InGaZnO4 in a low-density amorphous state at 5.24 g/cm³, O atom (of a hydroxyl; neighbours Ga at 2.02 Å (which has 5 O), In at 2.06 Å (5 O); H at 0.981 Å; 0.98 Å from the defect) at interstitial H (charge +1; as a hydroxyl; nearest metals Ga at 2.5 Å, Ga at 2.6 Å, Zn at 2.6 Å, In at 2.7 Å and Ga at 2.9 Å)
functional: HSE06 ΔSCF on r2SCAN geometries
remark: a learned potential made the glass; without the cell's charged background, about 0.2 eV higher per unit of positive charge
O 1s core-level binding energy shift relative to the O average in the defect-free film: 0.97 eV